Computed values

Formula, Symmetry, Case, lab value, Theory, Remark, Result
Fe1 Ga3 Ir4 La2, #115, -, -, DFT (r2SCAN), not the ground state, formation energy per atom -0.70 eV per atom
Al1 Co6 Rh1, #187, -, -, optB86b-vdW, doubtful: it includes the strain energy of another functional's geometry, formation energy per atom -0.08 eV per atom
Cr1 Mn3 Mo4, #123, -, -, BEEF-vdW, doubtful: it includes the strain energy of another functional's geometry, formation energy per atom 0.13 eV per atom
Co1 Pt3, #123, -, "Co1 Pt3 (phase not stated): magnetic anisotropy constant 0.38 MJ/m³ (uniaxial perpendicular Ku, polycrystalline MBE film grown on silica at 300 C)", WC, doubtful, magneto-crystalline anisotropy energy per atom (positive values indicate an easy axis) 0.477 meV per atom; magnetocrystalline anisotropy energy density (positive for an easy axis) 5.400 MJ/m³
Co3 Ni1 Pt1 Ru5, #99, -, -, DFT (PBEsol), -, mean atomic volume 12.3 Å3/atom
Au4 Hf1 Sc1 Si2, #38, biaxially strained by -0.8% in the (001) plane, -, hybrid DFT (HSE06), -, D(E) averaged from about 0.2 eV below to about 0.2 eV above EF 0.214 states/eV per atom; E(ε) − E(0) 1.797 meV per atom; half-trace of the in-plane stress tensor (compression negative) -2.107 GPa
Au1 Co6 In4 Ni1, #156, -, -, vdW-DF2, doubtful: it includes the strain energy of another functional's geometry, formation energy per atom 0.33 eV per atom
C6H6N2O4S, #9, P = 3 GPa, -, HSE06+D3, -, maximum first-shell bond length around carbon 1.443 Å; dilatation ΔV/V -11.71 %
Ag1 Al5 Co2 Ni2, #38, -, -, DFT (PBEsol), -, mean atomic volume 12.4 Å3/atom
Co1 Ru3, #44, -, -, DFT (PBEsol), -, isotropic Poisson ratio (VRH) 0.272; longitudinal sound speed in the polycrystalline material 6.780 km/s; vt (polycrystal) 3.792 km/s; elastic-constant Debye temperature TD 540.2 K
Mn5 Pd1, #164, -, -, PBEsol+DMFT, -, largest long-lived d-shell local moment in the paramagnetic state 1.032 μ_B; maximum instantaneous local moment of a d shell 2.350 μ_B; quasiparticle mass enhancement 1/Z 1.997
Al3 Nb1 Pt2, #123, -, -, SCAN, -, formation energy per atom -0.94 eV per atom
Li2 Lu2 Pd2 Si1 Sn1, #160, -, -, hybrid DFT (HSE06), -, calculated minimum direct band gap 1.089 eV; hole eff. mass (directional harmonic avg.) 0.192 mₑ
O2 Rb5 Rh1 Se1, #123, -, -, BEEF-vdW, -, formation energy per atom -1.03 eV per atom
Al1 Cu4 Ga1 Mn1 Zn1, #123, lattice parameters set to MnCu4ZnInGa values, -, DFT (PBEsol), -, D(E) averaged from about 0.2 eV below to about 0.2 eV above EF 0.364 states/eV per atom; spin polarisation near the Fermi level -20.51 %; max. atomic spin moment ms 3.447 μ_B
Cs2Te5, C2/m, -, -, hybrid DFT (HSE06), -, "⟨dNN⟩ (Cs site, 10-fold coordination) 4.060 Å"
Al2 Ga1 In2 Sb5, #119, -, -, DFT (PBEsol), -, G_VRH 25.40 GPa; modulus of elasticity (Hill average) 64.89 GPa; c11 87.92 GPa; c12 21.38 GPa; c13 37.09 GPa
C1 Si5, #21, biaxially strained by +3% in the (010) plane, -, DFT (r2SCAN), -, mean atomic volume 16.9 Å3/atom
In4 Pd3, #166, -, -, PET-MAD-S 1.6 (machine-learned potential), -, mean atomic volume 20.9 Å3/atom
CdSbI, P21/m, -, -, rMGGAC, -, hole eff. mass (directional harmonic avg.) 0.339 mₑ
Ti2Nb3Ni5, P4/mmm, -, -, PET-OMat-S (machine-learned potential), -, G_VRH 40.05 GPa; modulus of elasticity (Hill average) 111.5 GPa; c11 196.4 GPa; c12 147.6 GPa; c13 161.3 GPa; c33 209.9 GPa
Bi1 Ga1 In6, #123, "+3% equibiaxial strain in (100), other strain components zero", -, DFT (PBEsol), -, D(E) averaged from about 0.2 eV below to about 0.2 eV above EF 0.473 states/eV per atom; half-trace of the in-plane stress tensor (compression negative) 2.444 GPa
C4 V1 Zr4, #87, -, -, DFT (r2SCAN), -, magnetic moment 0.12 μB/atom
Al1 Mo4 Ru5, #123, -, -, DFT (r2SCAN), -, lattice constant a 2.826 Å; c-axis length 17.99 Å; density ρ 10.59 g/cm^3; mean nearest-neighbour (NN) spacing 2.670 Å; min. Mo–1NN distance 2.666 Å; maximum first-shell bond length around molybdenum 2.826 Å